Calculated properties

Within DFT (PBEsol), BaAgAuSe2 (Cmme) (on the lattice of BaAgAuS2) (remark: doubtful: the gap is so narrow that the bands may be crossed or inverted) is found to have a computed energy gap of 0.1 eV.
Within PET-OMat-S (machine-learned potential), ordered In0.5Al0.5BSb2 (Pmm2) is found to have a wavenumber of the lowest-lying optical phonon at the Brillouin zone centre (negative if imaginary) of 42.64 1/cm.
Within HSE06 hybrid DFT, Ge2Si (P3m1) ((0001) plane strained biaxially by -1.5%) is found to have a computed smallest direct gap of 1.728 eV.
wurtzite ZnS (P63mc) (-4.5% uniaxial strain along [1-100]) was studied in r2SCAN meta-GGA, where its E(ε) − E(0) equals 12.10 meV per atom and its uniaxial stress σ (positive in tension) equals -4.246 GPa.
ordered Cd0.25Mg0.75O (P-4m2) was studied in GW (G₀W₀@r2SCAN), where its computed smallest direct gap equals 3.679 eV.
CaYIr2Ga (Imm2) (+1.5% shear, axes [001] and [100]) was studied in PET-MAD-S 1.6 (machine-learned potential), where its E(ε) − E(0) equals 0.549 meV per atom and its τ equals 0.587 GPa.
Within DFT (PBEsol), TiWN2 (P-6m2) is found to have a computed energy gap of 0.0 eV.
Within DFT (PBEsol), La3YO (Pm-3m) (P = 0.5 GPa) is found to have a wavenumber of the lowest-lying optical phonon at the Brillouin zone centre (negative if imaginary) of 91.07 1/cm.
TiO2-II (Pbcn) was studied in r2SCAN meta-GGA, where its longest Ti–X distance (X = first-shell neighbor) equals 2.096 Å.
Within MACE-MPA-0 (machine-learned potential), ordered InAs0.8P0.2 (Imm2) is found to have a ΔHf of -0.2 eV per atom.
Within HSE06 hybrid DFT, PtPd2Mg (P4/mmm) (remark: doubtful: it includes the strain energy of another functional's geometry) is found to have a ΔHf of -0.6 eV per atom.
Within HSE06 hybrid DFT, SrSnF6 (Fm-3m) is found to have a computed energy gap of 8.1 eV.
HfMoB4 (P6/mmm) was studied in RPA@r2SCAN, where its ΔHf equals -0.6 eV per atom.
Within HSE06 hybrid DFT, Cu2SO (Fmmm) (remark: doubtful: it relaxed to a cell whose proportions differ from the given one's by over 8%) is found to have a mean density of states in a window of roughly ±0.4 eV centred on EF of 0.194 states/eV per atom, a highest Γ-point phonon frequency of the simulation cell of 575.9 1/cm and a mixing energy relative to CuO and CuS in the P42/mmc structure of 74.94 meV per atom.
Cu5Si (R32) (using the Cu5Ge cell parameters) was studied in MACE-MPA-0 (machine-learned potential) (remark: without LO-TO splitting), where its ω_max(Γ) equals 234 1/cm.
B5N3PAs (Imm2) (P = 6 GPa) was studied in PET-OMat-S (machine-learned potential), where its volume equals 8 Å3/atom.
Pb4CdSe2Te3 (R3m) was studied in r2SCAN meta-GGA, where its wavenumber of the lowest-lying optical phonon at the Brillouin zone centre (negative if imaginary) equals 29.39 1/cm.
HfSc3Ta4Ga4 (I4mm) (-4.5% uniaxial strain along [100], other dimensions held) was studied in DFT (PBEsol), where its wavenumber of the lowest-lying optical phonon at the Brillouin zone centre (negative if imaginary) equals 35.24 1/cm.
TiIn3 (I4/mmm) was studied in r2SCAN meta-GGA (remark: without LO-TO splitting), where its ω_max(Γ) equals 196 1/cm.
InCl2Br (C2/m) was studied in DFT-LDA, where its volume equals 26 Å3/atom.
ZnIr2Te4 (Fd-3m) was studied in SCAN0, where its computed energy gap equals 1.7 eV.
Within rVV10, RhAlCl6 (C2) (remark: doubtful) is found to have a hole effective mass (harmonic mean over directions) of 2.295 m0.
Within DFT (PBEsol), ordered In0.2Ga0.8As0.4Sb0.6 (Imm2) (under biaxial strain of +2% in the (001) plane, other dimensions fixed) is found to have a computed energy gap of 0.0 eV.
Within DFT (PBEsol), VWCN (P3m1) (-0.8% [11-20] uniaxial strain) is found to have a mean density of states in a window of roughly ±0.2 eV centred on EF of 0.217 states/eV per atom, an average Fermi velocity of 2.768 10⁵ m/s, an E(ε) − E(0) of 1.125 meV per atom and a uniaxial stress σ (positive in tension) of -4.948 GPa.